Calculated properties

Q: What does r²SCAN+rVV10 give for TiSn2S4Se2 in C2/m (remark: doubtful: the gap is so narrow that the bands may be inverted)?
A: The electron effective mass is 0.71 m_e.